DFT results

HSEsol run on Al6 O12 Te1 (No. 148) finished: electron effective mass = 0.53 electron masses
GGA-PBEsol run on RbKTl2Br4 (P2/m) finished: electron effective mass = 0.41 electron masses
r2SCAN+rVV10 run on As1 Co2 O2 Sb1 (No. 4) finished: electron effective mass = 1.02 electron masses
r²SCAN run on ordered Cs0.75Rb0.25Br (No. 65) finished: electron effective mass = 0.39 electron masses